Calculations on GeSi$_7$ in P-43m with r²SCAN yield an atomic volume of 20.4 Å^3/atom.
Calculations on Ta3NbW4 in Pmmm with LDA yield an atomic volume of 16.2 Å^3/atom.